| Formula | System | Theory | Remark | Average Bader charge of Si [e] | Average Bader charge of Hf [e] | Average Bader charge of Zr [e] | Average Bader charge of O [e] |
|---|---|---|---|---|---|---|---|
| Si-substituted Hf0.5Zr0.5O2 with the tetragonal P42/nmc structure and an Si cation fraction of 6.25% | clamped to the polar phase's (111) plane at -2% biaxial strain, in its own lowest orientation, one quasi-random Hf15Zr15Si2O64 cell | r2SCAN+rVV10 | the tetragonal cell is distorted, and is tetragonal only on average | 3.31 | 2.73 | 2.69 | -1.38 |